Computed values

* zinc-blende SiGe, Ta atom occupying a Si lattice site (Ta_Si), an ordered alloy, charge +1, atom: Ge with 4 Si at 2.39 to 2.45 Å and 1 Ta at 3.00 Å, 3.0 Å from the defect: PBEsol ΔSCF on r2SCAN geometries (remark: such values missed their lab check; one k-point can split like atoms by about 0.3 eV) ΔEB(Ge 2p) relative to the perfect crystal 0.43 eV